{"formula": "α-PbO2-type germanium oxide", "xc": "SevenNet-l3i5 (machine-learned potential)", "energy relative to the P3221 structure [meV/atom]": 46.42}
{"formula": "S", "sg": "R-3m", "xc": "r²SCAN", "remark": "doubtful: it includes the strain energy of another functional's geometry", "energy relative to the P3221 structure [meV/atom]": 625.5}
{"formula": "stishovite (silicon dioxide)", "sg": "P42/mnm, no. 136", "xc": "PW91", "energy relative to the P3221 structure [meV/atom]": 196.9}
{"formula": "t-tellurium", "xc": "rSCAN", "remark": "doubtful: it includes the strain energy of another functional's geometry", "energy relative to the P3221 structure [meV/atom]": 0.01}